Calculated properties

We ran PBEsol on Mg2Hg2ZnS5 in I-4m2, No. 119 (remark: without LO-TO splitting) and found that its highest phonon wavenumber at q = 0 (without LO–TO splitting) is 370 cm-1.